crystal & space group & system & method & ionization energy [eV] \\
\hline
tetragonal ordered CdS$_{0.2}$Se$_{0.8}$ & I-4 & (100) surface, d$_{slab}$ = 14.3 Å & vdW-DF2 & 5.69 \\
RhSeI & P21/m & sheet, 2 layers & SG4 & 4.91 \\
monoclinic silicon monotelluride & C2 & atomically thin sheet, 3 layers thick & MS1 & 4.21 \\
tetragonal zinc cyanamide & I-42d & (110) surface, d$_{slab}$ = 12.4 Å & HISS & 7.39 \\